DFT results

LAK on r²SCAN geometries gives an In atom (with a share of the trapped electrons; neighbours O at 2.13, 2.23 and 2.30 Å; nearest metal Zn at 2.82 Å; 4.48 Å from the defect) at interstitial H (charge -1; as a hydroxyl; nearest metals Zn at 2.3 Å, Zn at 2.4 Å, Ga at 3.0 Å, In at 3.0 Å and Zn at 3.0 Å) in a-InGaZnO₄ (low density, 5.53 g/cc) (remark: such values missed their lab check, which had only other elements; a learned potential made the glass; metals trap two of the electrons, and in HSE06 such forms are almost never as stable as charge +1; includes a lasting rearrangement of the glass; the sign means little, as η is near 1) a ¹¹⁵In nuclear quadrupole coupling constant (C_Q) of -317 MHz and an asymmetry parameter η of the electric field gradient tensor of 0.92.